Simulation summary

[r²SCAN+rVV10] free-standing (011) slab of nonpolar orthorhombic (Pbcn) ZrO2 with 8 cation layers, reference cell for hkl: 5.0 × 5.6 × 5.2 Å, adsorbate loading per face: 2 H2O per 38 Å² (remark: not checked against measurements; the Pbcn crystal isn't quite a minimum; it may have no barrier to the lower form; sensitive to the arrangement of H; only metastable; the k-mesh can miss a band edge): IP (average of both sides) = 7.00 eV, mean of the top- and bottom-surface EAs = 2.39 eV, calculated band-gap energy (counting any surface states) = 4.6 eV
[HSE06 on r²SCAN+rVV10 geometries] freestanding (101)-oriented HfO2 thin film 8 cation layers thick, cut from the ferroelectric orthorhombic Pca2_1 phase, biaxially strained by -1.5%, bare surfaces, polar axis [001], surface polarity assigned as cut (remark: not checked against measurements; the film left that phase as it relaxed, and what it became depends on the search; the k-mesh can miss a band edge): ionization potential of the positively poled surface = 7.64 eV, ionisation potential at the negatively polarised face = 7.64 eV, EA of the positively polarized surface = 2.17 eV, depth of the conduction band minimum below the vacuum level of the negative polar face = 2.17 eV, calculated band-gap energy (counting any surface states) = 5.5 eV
[HSE06 on r²SCAN+rVV10 geometries] freestanding Hf0.5Zr0.5O2 membrane with (001) faces and 3 cation layers, derived from the tetragonal P42/nmc polymorph, hkl relative to a 3.6 Å × 3.6 Å × 5.2 Å cell, alternating Hf and Zr cation planes, unpassivated (remark: not checked against measurements; the k-mesh can miss a band edge): IP (average of both sides) = 8.35 eV, mean of the top- and bottom-surface EAs = 3.09 eV, calculated band-gap energy (counting any surface states) = 5.3 eV
[HSE06 on r²SCAN+rVV10 geometries] free-standing (001)-cut membrane of rutile-structured TiO2 (P42/mnm) comprising 3 cationic layers, bare surfaces, constrained to its original symmetry (remark: this method missed its lab check; keeps its phase only while its symmetry is held; the k-mesh can miss a band edge): E_vac − E_VBM(bulk) averaged over both surfaces = 6.53 eV